Ga$_{4}$S$_{3}$Se (P-6m2) by rev-vdW-DF2 (remark: doubtful: it includes the strain energy of another functional's geometry) → enthalpy of formation -0.73 eV per atom
AlF$_{6}$KNa$_{2}$ (Fm-3m) by PET-MAD-S 1.6 (machine-learned potential) → enthalpy of formation -3.25 eV per atom
GeSiZr$_{2}$ (Pmn2$_{1}$) by LDA → enthalpy of formation -0.95 eV per atom
CuMg$_{2}$O$_{4}$Zn (Amm2) by MACE-MPA-0 (machine-learned potential) → enthalpy of formation -1.87 eV per atom
Fe$_{4}$Ni$_{2}$Pt (R-3m) by WC (remark: doubtful: it includes the strain energy of another functional's geometry) → enthalpy of formation 0.02 eV per atom
MgO$_{6}$Sn$_{3}$Zn$_{2}$ (Pm) by PBE+D3(BJ) → enthalpy of formation -1.41 eV per atom
Cu2CdZnO4 (P4/mmm) by AM05 → enthalpy of formation -0.74 eV per atom
Sc2AlN3 (C2/m) by PBEsol (remark: doubtful: it includes the strain energy of another functional's geometry) → enthalpy of formation -1.75 eV per atom
AlGaO$_{3}$ (Cm) by PBE → enthalpy of formation -2.38 eV per atom
GeSi$_{7}$Sn$_{2}$ (R3m) by rev-vdW-DF2 → enthalpy of formation 0.13 eV per atom
HfO$_{8}$Si$_{2}$W (Pm) by PBE → enthalpy of formation -2.49 eV per atom
AsNb$_{3}$P$_{2}$ (Cm), ordered Cm structure with 42% unlike-atom pairs by PBEsol (remark: doubtful: it includes the strain energy of another functional's geometry) → enthalpy of formation -0.97 eV per atom